DFT results

| formula | symmetry | system | functional | me* [mₑ] |
|---|---|---|---|---|
| ordered W₀.₅Mo₀.₅O₃ | Pm, No. 6 | ultrathin sheet, N = 2 layers | r²SCAN | 0.56 |